Calculated properties

## the aqueous cleavage of the Si-N bond of Si(NH2)(OH)2-N(SiH3)2 (a cluster model of silicon nitride) by water, 3 further explicit waters, in pure water, associative path
ωB97M-V/SMD//B3LYP-D4 results
remark: this method missed its lab check; in ωB97M-V/SMD it lies below a neighboring minimum, so is no barrier from that side
ΔG of TS2 vs. separated reactants (H transfer, 25 °C): 58.9 kJ mol⁻¹
G(TS3, Si-N breaking + H transfer) − G(separated reactants) at 25 °C: 55.6 kJ mol⁻¹

## [Si(C<sub>4</sub>H<sub>4</sub>O<sub>5</sub>)(OH)<sub>2</sub>(H<sub>2</sub>O)] (solvent: water), trigonal bipyramidal, singlet, ligand bound by 1 alcohol O and 1 carboxyl O, protonated at carboxyl O; ligand, in any protonation state: L-malate
ωB97M-V/SMD//B3LYP-D4 with no outer waters results
Wiberg bond order from Si to the ligand's alcohol O: 0.68
Wiberg bond order between silicon and the coordinated carboxyl oxygen: 0.51
Si–hydroxido Wiberg BO: 0.75
Wiberg bond order between Si and coordinated water: 0.33

## tetragonal (P42/nmc) Hf0.5Zr0.5O2 with Ca on 6.25% of the cation sites and compensating vacancies on 3.12% of the O sites, clamped to the polar phase's (111) plane at 0% biaxial strain, in its own lowest orientation, one quasi-random Hf15Zr15Ca2O62 cell
r2SCAN+rVV10 results
remark: the tetragonal cell is distorted, and is tetragonal only on average
density: 7.891 g/cm^3
effective IR-active phonon frequency: 223 1/cm

## Ru(0001) (clean surface), Cl atom (bonded to 3 Ru of the surface) of reacted HCl (split into Cl (on Ru) and H (on Ru)), θ = 0.99 nm⁻²
r2SCAN on r2SCAN+rVV10 geometries results
remark: other products may be lower
Bader charge on Cl in the ground state: -0.47 e
Q<sub>Bader</sub> of Cl (final state, incl. core-hole charge): -0.03 e
Bader electrons gained by the adsorbate upon core-hole creation (overestimates the charge transfer): 0.56

## wurtzite-structure ZnO with 4.17% cation-site occupancy by lanthanum and 2.08% charge-compensating metal-site vacancies, zero stress, single Zn<sub>45</sub>La<sub>2</sub>O<sub>48</sub> SQS, monodomain state
r2SCAN results
remark: not checked against measurements
elastic constant C<sub>11</sub>: 182 GPa
elastic constant C<sub>12</sub>: 111 GPa
elastic constant C<sub>13</sub>: 96 GPa
elastic constant C<sub>33</sub>: 193 GPa
elastic constant C<sub>44</sub>: 35 GPa

## threefold-coordinated N with a dangling bond (bonded to two Al and one Ga) near Si<sub>3</sub>N<sub>4</sub>/Al<sub>0.25</sub>Ga<sub>0.75</sub>N interfaces on polar Al<sub>0.25</sub>Ga<sub>0.75</sub>N faces, 0.8 Å into the Al0.25Ga0.75N from interface 2, the N face, (000-1), of Al0.25Ga0.75N against Si3N4, total charge +1, reaction: N-H + H on an anion → bare N + H2
HSE06 results
remark: one path at one site in one model; not checked against measurements
E<sub>IS</sub> relative to isolated DB⁰ + H<sub>2</sub>(g) + h⁺ at the Al<sub>0.25</sub>Ga<sub>0.75</sub>N VBM: -5.99 eV

## Pd adatom on Cu(100), no chemical reaction with the support
RPBE results
remark: the same calculation in r2SCAN+rVV10 missed its lab check
energy required to remove the adatom from the surface to vacuum as a free atom: 2.87 eV

## substitutional Al on Ni sites at the Σ3 (111)[1-10] STGB in CsCl-structured NiAl, solute concentration per unit boundary area: 1.76 nm⁻²
PBEsol results
remark: not checked against measurements
energy of segregation from the same kind of site in bulk NiAl to the most stable site (negative if bound): -0.71 eV

## InGaZnO<sub>4</sub> (amorphous, low density, 5.24 g/cm³), O atom (bonded to 3 In and 1 Zn; 2.65 Å from the defect) at an O vacancy (charge +2; the missing O was bonded to 2 In and 2 Zn; nearest metals Zn at 2.3 Å, Zn at 3.1 Å, In at 3.1 Å and In at 3.2 Å)
HSE06 on r2SCAN geometries results
remark: such values missed their lab check; a learned potential made the glass; the sign means little, as η is near 1
¹⁷O quadrupole coupling constant (C_Q): 2.04 MHz

## ordered Hf<sub>0.5</sub>Zr<sub>0.5</sub>O<sub>2</sub> [Pc], vacancy on the Zr sublattice, defect with net charge -4 in the polar orthorhombic polymorph, (001) planes occupied alternately by hafnium and zirconium
r2SCAN results
remark: such values missed their lab check
O 1s E<sub>B</sub>(defective) − E<sub>B</sub>(pristine) in the initial-state picture for an atom 2.2 Å from the defect centre: -1.33 eV
initial-state O 1s core-level binding-energy shift relative to the perfect crystal (single atom 2.3 Å from the defect center, lower value of the 2 inequivalent sites at that distance): -1.32 eV
O 1s BE shift vs. defect-free bulk in the initial-state approximation (single atom 2.3 Å from the defect centre, higher-valued of 2 environments at this distance): -1.14 eV
initial-state O 1s core-level binding-energy shift relative to the perfect crystal (single atom 2.4 Å from the defect center, lower value of the 2 inequivalent sites at that distance): -1.26 eV
O 1s BE shift vs. defect-free bulk in the initial-state approximation (single atom 2.4 Å from the defect centre, higher-valued of 2 environments at this distance): -1.16 eV
initial-state O 1s core-level binding-energy shift relative to the perfect crystal (single atom 2.5 Å from the defect center, lower value of the 2 inequivalent sites at that distance): -1.22 eV

## MoI<sub>4</sub> + NH<sub>3</sub> → MoH(NH<sub>2</sub>)I<sub>4</sub> (gas phase, oxidative addition)
transition-state theory with Eckart tunneling on PW6B95-D3(BJ)//ωB97X-D3(BJ) results
remark: the same calculation in ωB97M-V missed its lab check on rates; needs a change of spin, so may be far slower; may be far slower at low pressure
common logarithm of the limiting high-pressure second-order rate constant in cm³/(molecule·s) at 100 °C via the singlet pathway: -35.2
common logarithm of the limiting high-pressure second-order rate constant in cm³/(molecule·s) at 200 °C via the singlet pathway: -30.6
common logarithm of the limiting high-pressure second-order rate constant in cm³/(molecule·s) at 300 °C via the singlet pathway: -27.6
common logarithm of the limiting high-pressure second-order rate constant in cm³/(molecule·s) at 400 °C via the singlet pathway: -25.4

## amorphous In<sub>2</sub>O<sub>3</sub> (a-In<sub>2</sub>O<sub>3</sub>), O atom (bonded to 4 In; to 3 In without the defect; 3.28 Å from the defect) at interstitial H (charge -1; as a hydroxyl; nearest metals In at 2.6 Å, In at 2.6 Å, In at 2.8 Å, In at 2.9 Å and In at 3.0 Å)
r2SCAN results
remark: not checked against measurements; a learned potential made the glass; it may ionize in a larger cell; metals trap two of the electrons, and in HSE06 such forms are almost never as stable as charge +1; includes a lasting rearrangement of the glass; without the cell's charged background, about 0.2 eV higher per unit of positive charge; with the core hole its sign may differ
O 1s binding energy shift without final-state effects, relative to the O average in the defect-free film: -0.11 eV
ΔE<sub>B</sub>(O 1s, initial state) with respect to the same site in the defect-free cell: -0.05 eV

## hydrogen–argon neutral-atom pair in isolation, lowest-energy electronic solution found, vs. two non-interacting atoms
scalar-relativistic ωB97M-V results
remark: not checked against measurements
pair potential V(r) at r = 0.25 Å: 313.7 eV
pair potential V(r) at r = 0.3 Å: 224.6 eV
pair potential V(r) at r = 0.35 Å: 165.2 eV
pair potential V(r) at r = 0.4 Å: 123.0 eV
pair potential V(r) at r = 0.45 Å: 92.12 eV
pair potential V(r) at r = 0.5 Å: 69.35 eV

## a shorted capacitor of polar (Pca21) Hf0.5Zr0.5O2 (111) between Ru(0001) electrodes, 6 cation planes thick, ordered alloy, hcp Ru strained to fit the film, abrupt single-domain model, polarization counted from cubic fluorite, with Si in place of all the outermost cations at its top interface, polarized toward the top interface, planes counted from the interface that the polarization points away from
r2SCAN+rVV10 results
remark: not checked against measurements; the film became distorted at an interface
local density of states at the Fermi energy in cation plane 1: 0.081 per eV per cation
local density of states at the Fermi energy in cation plane 2: 0.0046 per eV per cation
local density of states at the Fermi energy in cation plane 3: 0.00021 per eV per cation
local density of states at the Fermi energy in cation plane 4: 5.7e-05 per eV per cation
local density of states at the Fermi energy in cation plane 5: 0.0012 per eV per cation
local density of states at the Fermi energy in cation plane 6: 0.011 per eV per cation

## breaking of the Ge-Sn bond in a cluster model of GeSn, GeF<sub>3</sub>-SnH<sub>3</sub>, on reaction with F⁻ in the aqueous phase, associative pathway, 3 additional explicit waters, etchant concentration 1 mol/L
ωB97M-V/C-PCM//B3LYP-D4 results
remark: this method missed its lab check; the change with temperature is unreliable
common logarithm of the transition-state theory (TST) rate per bond per second in 1 molar etchant at 80 °C: -2.6

## the gas-phase ion-pair formation e⁻ + InFI2 → InFI⁺ + I⁻ + e⁻
PBE0-D3(BJ)//ωB97X-D3(BJ) results
remark: not checked against measurements
reaction threshold energy from thermochemistry at 0 K: 7.63 eV

## PH<sub>3</sub> on rutile-phase SnO<sub>2</sub>(110) bearing 4.7 singly coordinated OH and 4.7 bridging OH per nm², molecular adsorption, coverage 0.78 nm⁻²
r2SCAN+rVV10 results
shortest nonbonded P···H distance between adsorbate P and surface H: 2.38 Å
largest adsorption-induced change in P-H bond length: -0.006 Å

## elemental silver [Fm-3m], free-standing 1.9 nm thick (111) film, 8 monolayers, 300 K, transport along [10-1], projected onto atomic spheres
r2SCAN results
ballistic conductance projected onto layer 1 from the top, normalized to the total: 12.5 %
ballistic conductance projected onto layer 2 from the top, normalized to the total: 12.4 %
ballistic conductance projected onto layer 3 from the top, normalized to the total: 12.6 %
ballistic conductance projected onto layer 4 from the top, normalized to the total: 12.5 %

## aqueous conversion of [Mn(C3H2O4)(H2O)4] (octahedral, sextet, ligand bound by 2 carboxyl O) to [Mn(C3H2O4)(H2O)3] (trigonal bipyramidal, sextet, ligand bound by 2 carboxyl O), balanced by liquid water; ligand, in any protonation state: malonate
r2SCAN-D4/SMD//B3LYP-D4 with no outer waters results
remark: not checked against measurements
standard Gibbs energy change at 25 °C: 8.0 kJ mol⁻¹

## aqueous equilibrium [Ce(H2O)9]⁴⁺ + C4H4O6²⁻ ⇌ [Ce(C4H4O6)(H2O)6]²⁺ + 3 H2O, ligand, in any protonation state: L-tartrate
r2SCAN-D4/SMD//B3LYP-D4 with 12 explicit outer waters results
remark: the same calculation in ωB97M-V/SMD missed its lab check; the method's mean absolute error on like measurements is 1.9 log units
base-10 logarithm of the binding constant K at 25 °C: 13.9

## gas-phase DEA pathway of CF<sub>3</sub>OCH<sub>3</sub> with CF<sub>3</sub>⁻ as the ionic fragment and OCH<sub>3</sub> as the neutral fragment, parent molecule: methyl trifluoromethyl ether
B2GP-PLYP-D3(BJ)//ωB97X-D3(BJ) results
remark: not checked against measurements
reaction threshold energy from thermochemistry at 0 K: 2.71 eV

## MoCpN adsorbed on Mo(110)
optB88-vdW//rev-vdW-DF2 results
remark: the same calculation in rev-vdW-DF2 missed its lab check
formation energy taking Mo(s), CH<sub>4</sub>(g), NH<sub>3</sub>(g) and H<sub>2</sub>(g) as the reference states: 3.32 eV

## bulk ZnO (P63mc) in which scandium occupies 6.25% of the zinc positions (impurity density 2.6×10²¹ cm⁻³), non-SOC calculation, ordered array of neutral impurities, host at its undoped r2SCAN lattice constants
TASK on r2SCAN geometries results
remark: the same calculation in HSE06 missed its lab check
Drude effective mass in the c direction of the dopant-free host with the same number of electrons in rigid bands: 0.545 m₀
rigid-band optical mass m*<sub>opt</sub> perpendicular to c of the undoped crystal at matched electron density: 0.567 m₀

## bare W(110), tetrakis(tert-butoxo)hafnium adsorbed on a full inhibitor layer of ethanol (bound by EtOH → C2H5O* + ½ H2; 6.7 per nm²), 1.48 nm² cell, gas at 10 Pa
transition-state theory on optB88-vdW//r2SCAN+rVV10 results
remark: not checked against measurements; with estimated vibrations
base-10 logarithm of the equilibrium fractional coverage of the intact adsorbate at 250 °C, without reactions: -7.2

## zinc-blende InP [F-43m], Y on In's site, neutral, 1e20 defects/cm³
HSE06 (partly with r2SCAN force constants) + T-matrix and Boltzmann transport results
remark: the same calculation in r2SCAN missed its lab check
phonon heat conductivity at a temperature of 200 K: 43.0 W/(m·K)
phonon heat conductivity at a temperature of 400 K: 24.0 W/(m·K)
phonon heat conductivity at a temperature of 600 K: 16.5 W/(m·K)

## a-InGaZnO (In:Ga:Zn = 1:3:6), O atom (bonded to 2 Ga and 2 Zn at 1.88 to 2.10 Å), quenched structure 2, no defects
LAK on r2SCAN geometries results
remark: such values missed their lab check; a learned potential made the glass
¹⁷O quadrupole coupling constant (C_Q): 2.76 MHz

## a parallel bilayer of WSi2N4 in AbBcBbA AbBcBbA stacking, sites lettered from the bottom, anions in capitals
rev-vdW-DF2 results
remark: not checked against measurements; sensitive to the choice of valence shells
energy relative to AbBcBbA BcCaCcB stacking: 57.38 meV per unit cell
vertical distance between the nearest atomic planes of adjacent layers: 3.483 Å

## OH-terminated amorphous HfO<sub>2</sub> (6.7 OH nm⁻²), reaction O-H* + MoF6 → O-MoF5* + HF (with that O pulled off the surface), surface cell area 1.19 nm²
r2SCAN+rVV10 results
remark: this method missed its lab check on barriers; a higher saddle may lie on the way; a lower path may exist; one patch of a glass that a learned potential made; other bonds change too
transition-state energy relative to the separated reactants: -1.55 eV

## alpha-quartz silicon dioxide [P3<sub>2</sub>21], F–H defect pair (F<sub>O</sub>–H<sub>i</sub>), charge +1, spin 1/2, about C1 symmetry, nucleus: O with 2 Si at 1.61 to 1.62 Å, 2.27 Å from the atom with the most spin
HSE06 results
remark: this charge is never the stable one
p-orbital spin population in the atom's PAW sphere: 0.024 electrons

## model native oxide of W: a-WO<sub>3</sub>, 4.1 OH nm⁻², reaction MoOF4 → MoOF3* + F*, surface cell area 1.46 nm²
r2SCAN+rVV10 results
remark: this method missed its lab check on barriers; one patch of a glass that a learned potential made; other bonds change too
activation barrier from the adsorbed state: 0.43 eV
transition-state energy relative to the separated reactants: -0.62 eV

## the aqueous reaction HF + SiH(OSiH3)3 → SiHF(OSiH3)2 + SiH3(OH), undissociated molecules at 1 mol/L in pure water, no explicit solvent
DLPNO-CCSD(T)/CBS//B3LYP-D4 plus ωB97M-V/SMD solvation results
remark: checked against only a few measurements; the continuum hydrates HF too weakly
Δ<sub>r</sub>G(25 °C): -25.9 kJ mol⁻¹

## AlCuPt<sub>2</sub> [P4/mmm], r2SCAN-relaxed structure
LAK + Boltzmann transport with a constant relaxation time results
remark: the same calculation in r2SCAN missed its lab check on Hall coefficients for a constant mean free path
ordinary low-field Hall coefficient R<sub>H</sub> for B ∥ a at 295 K (negative for electrons): 3.27 ×10⁻¹⁰ m³/C
R<sub>H</sub> (ordinary, B → 0, B ∥ c, T = 295 K, negative if electron-like): 9.69 ×10⁻¹⁰ m³/C
orientationally averaged weak-field ordinary Hall coefficient at 295 K: 5.41 ×10⁻¹⁰ m³/C